compound & space group & theory & formation energy [eV atom⁻¹] \\
\hline
Ba3As2S8 & P-3m1 & GGA-PBEsol & -1.12 \\
ScNiAl & P-62m & r²SCAN & -0.66 \\
Au4Cu2Li3 & C2/m & r²SCAN+SOC & -0.33 \\
Ti4MnRh3 & P4/mmm & r²SCAN+rVV10 & -0.69 \\